| Crystal | Space group | Case | Theory | Mean Fermi velocity vF [×10⁵ m/s] |
|---|---|---|---|---|
| ZrCoP | Pnma | r2SCAN structure, axes b < a < c | r2SCAN + SOC | 2.45 |
| Li₃Ga₂ | R3̄m, No. 166 | r2SCAN structure | LAK | 10.7 |
| ScNiGa2 | Cmcm | r2SCAN structure, axes a < c < b | DFT-PBEsol | 5.09 |
| ScPt₂Si | Cmcm, No. 63 | r2SCAN structure, axes a < c < b | DFT-HSE06 | 7.71 |